Computed values

1. tetragonal intermetallic Mg₈In (I4/mmm), neutral Mg vacancy defect (next to 2 In and 10 Mg), 27 atoms per supercell: SG4 density of states within about 0.4 eV of the Fermi level 0.435 states/eV per atom
2. fcc Rh (001), 9.4 Å thick film: CHGNet 0.3.0 (machine-learned potential) surface energy 1.78 J/m²
3. CsCaP (P4/nmm), neutral P vacancy, 48-atom cell, from the pure elements: r2SCAN formation energy 4.27 eV
4. monoclinic cadmium arsenide CdAs₂ (001) (P2₁/c), 8.2 Å thick film: HSE06 (remark: doubtful: the cells may differ in a second way, such as a distortion that only some of them made, so their differences needn't come from the stated change) ionization energy 4.87 eV
5. hexagonal intermetallic BaZn (112̄0) (P6₃/mmc), 11.5 Å thick film: HSE06 (remark: doubtful: it includes the strain energy of another functional's geometry) surface energy 0.48 J/m²
6. tetragonal rhodium zinc antimonide Rh₄Zn₃Sb (100) (I4/mmm), 10.8 Å thick film: HSE06 (remark: doubtful: it includes the strain energy of another functional's geometry) surface energy 1.60 J/m²
7. Pt2S3Se (P21/m), sheet, 1 layer: sX-LDA (remark: doubtful: this k-mesh is coarse for a metal) ionization energy 6.59 eV
8. orthorhombic tin germanide SnGe₂ (001) (Cmcm), hydrogen-terminated film, 3.4 Å thick: r2SCAN distance between the film's outermost nuclei other than H 0.955 Å, shortest distance between two atoms other than H 2.443 Å
9. orthorhombic cesium gadolinium manganese selenide CsGdMnSe₃ (Cmcm), neutral Se vacancy defect (next to 2 Mn), 36 atoms per supercell: HSE06 (remark: not the ground state) net spin moment of the cell 72 μB, largest spin moment on one atom 6.922 μB
10. MnNi3 (I4/mmm), (100) surface, 7.0 Å film: r2SCAN density of states within about 0.2 eV of the Fermi level 0.781 states/eV per atom, spin polarisation near the Fermi level -59.31 %, largest spin moment on one atom 4.118 μB
11. tetragonal barium iron silicide BaFe₂Si₂ (I4/mmm): HSE12 density of states within about 0.2 eV of the Fermi level 0.331 states/eV per atom
12. monoclinic IrPd₃Ge₂Si₂ (Pm): PBEsol density of states within about 0.4 eV of the Fermi level 0.256 states/eV per atom